{"compound": "MoO₄W (010)", "space_group": "#65", "system": "film thickness 3.5 Å", "method": "GGA-PBEsol", "average DOS within approximately ±0.2 eV of the Fermi level [states/eV per atom]": 0.670}
{"compound": "AgNi (101̄0)", "space_group": "#166", "system": "film thickness 4.7 Å", "method": "LDA", "average DOS within approximately ±0.2 eV of the Fermi level [states/eV per atom]": 1.427}